| Compound | Symmetry | Case | Method | Remark | Result |
|---|---|---|---|---|---|
| cubic Y2O3 | Ia-3 | Ge on Y's site next to a vacancy of O, in its lowest form at each charge | HSE06 | its two charges lie on unlike sites or axes; it may have changed its form; not checked against measurements | Fermi level above E_V at which the stable charge state changes between +3 and +1, for a hydrostatic volume change of -1.5% 2.752 eV; defect level (+3/+1) above E_v with -2% biaxial strain in the (001) plane, in the energetically preferred orientation 2.707 eV |
| MoCl₅ on the Si-terminated (112) surface of tetragonal MoSi₂ bearing 3.2 N(CH₃)₂ species per nm² | - | surface cell area 1.24 nm² | r2SCAN+rVV10//rev-vdW-DF2 | the same calculation in rev-vdW-DF2 missed its lab check on clean surfaces; an adsorbed state may be short-lived | E_ads − E_ads(clean surface), positive if weaker 0.97 eV |
| gaseous Cr(C10H14O)(CO)3 (C10H14O has SMILES CCOCCc1ccccc1) | - | from the P21/c crystal, 4 f.u. per primitive cell | rev-vdW-DF2 | - | dipole moment 5.17 D; lowest harmonic vibrational frequency 26 cm^-1; average Cr–C bond length 2.085 Å |
| initially bare monoclinic HfO2(-111), after adding 10.7 HF per nm² | - | one impact of a neutral 25 eV Ar atom, incident along the normal, aimed at a point 0.1 Å from the highest Hf atom, on a line that passes 1.08 Å from F 1.5 Å above the top and 1.79 Å from F 0.9 Å above the top, slab at 0 K, at the moment of the greatest force on the projectile | r2SCAN+rVV10 on r2SCAN geometries | not checked against measurements; one trajectory, not a mean | potential energy with respect to the substrate at rest and the projectile at infinite separation 11.45 eV |
| cubic CoSi₂ | Fm-3m | Sc replacing Co (ScCo) | RPBE on r2SCAN geometries | not checked against measurements | Sc impurity formation energy, referenced to bulk Sc and bulk Co 2.91 eV |
| baddeleyite (ZrO₂) | - | Hf replacing Zr paired with Ti replacing Zr (HfZr–TiZr), charge -1, spin 1/2, about C1 symmetry, nucleus: O with 1 Ti at 2.03 Å and 2 Zr at 2.04 to 2.11 Å, 2.03 Å from the atom with the most spin | PBEsol on HSE06 geometries | - | isotropic part of the ¹⁷O hyperfine tensor 4.88 MHz; anisotropic ¹⁷O hyperfine coupling constant b (A∥ = a + 2b) -1.54 MHz; ¹⁷O C_Q -1.15 MHz; net unpaired spin inside the atomic Voronoi polyhedron 0.013 electrons |
| amorphous In-Zn-O with In:Zn = 1:2 | - | O atom (of a hydroxyl; neighbours Zn at 1.99 Å (which has 4 O), Zn at 2.13 Å (4 O), In at 2.29 Å (6 O); H at 0.989 Å; 0.99 Å from the defect) at interstitial H (charge +1; as a hydroxyl; nearest metals Zn at 2.5 Å, Zn at 2.5 Å, In at 2.7 Å, In at 2.9 Å and Zn at 3.1 Å) | LAK with a full core hole on r2SCAN geometries | such values missed their lab check; a learned potential made the glass; includes a lasting rearrangement of the glass | O K-edge onset energy relative to that of the same atom in the defect-free cell 1.89 eV; defect-induced shift of the same atom's O K-edge absorption centroid 1.29 eV |
| GaN, layered hexagonal, buckling suppressed by constraint, cation-site dopants Ca (8.33%) and Sn (8.33%) | - | no applied stress, one SQS realization with cell contents Ga₄₀Ca₄Sn₄N₄₈ | r2SCAN | the same calculation in HSE06 missed its lab check | calculated band gap (counting any defect levels) 1.23 eV |
| fluorite CaF₂ | - | Au replacing Ca (AuCa) | G0W0@r2SCAN + r2SCAN relaxation energies | spin-orbit coupling matters here, and is left out; less sure for a partly filled d or f shell; the host's gap may be too narrow; not converged with the cell's size; not checked against measurements | transition level ε(+1/0) measured from the VBM 3.62 eV; transition level ε(0/−1) measured from the VBM 5.75 eV |
| amorphous Ga-Zn oxide (Ga:Zn = 2:1) | - | O atom (bonded to 3 Ga; to 3 Ga and 1 Zn without the defect; 2.04 Å from the defect) at interstitial H (charge +1; as a hydroxyl; nearest metals Ga at 2.3 Å, Zn at 2.5 Å, Zn at 2.5 Å, Ga at 2.9 Å and Ga at 3.1 Å) | r2SCAN | such values missed their lab check; a learned potential made the glass | ¹⁷O quadrupole coupling constant (C_Q) 4.54 MHz; EFG tensor asymmetry 0.59 |
| rupture of the Al-N linkage in the Al(OH)₂(H₂O)-NHAl(OH)₂(H₂O) cluster (a model of AlN) by H₂O₂ with its O-O bond intact, in water | - | 1 M etchant, 3 more waters treated explicitly, bond from the metal to the incoming group forms first | r2SCAN-D4/SMD//B3LYP-D4 | this method missed its lab check; the metal has fewer neighbors than in many solids, so may react far more easily than its film; the metal may hold too few waters; ωB97M-V's barriers on metals are below measured ones; forms with a further bridge, which can be much lower, were left out | ΔG‡(25 °C, largest rise from reactants or any earlier minimum) 64.9 kJ/mol; log10(k_Eyring/s⁻¹) per bond at 25 °C with 1 mol/L etchant 1.4 |
| a shorted capacitor of tetragonal (P4mm) PbZr0.5Ti0.5O3 (001) between Pt(001) electrodes | - | 16 cation planes thick, ending in (Zr,Ti)O2 below and PbO above, ordered alloy, fcc Pt strained to fit the film, abrupt single-domain model, polarized away from the top interface | PBEsol with a finer k-mesh on r2SCAN+rVV10 geometries | the same calculation in HSE06 missed its lab check | n-type SBH (polarization away from the interface) 1.71 eV; Φ_n (P pointing toward the interface) 0.71 eV; p-type SBH (polarization away from the interface) 0.70 eV; hole Schottky barrier height with polarization pointing toward the interface 1.70 eV |